Calculated properties

Ba4Sr2ZrO8 (barium strontium zirconium oxide) [No. 139] by LDA (remark: doubtful: it includes the strain energy of another functional's geometry) -> energy of mixing from Sr6ZrO8 and Ba6ZrO8 in the Fm-3m structure 29.82 meV/atom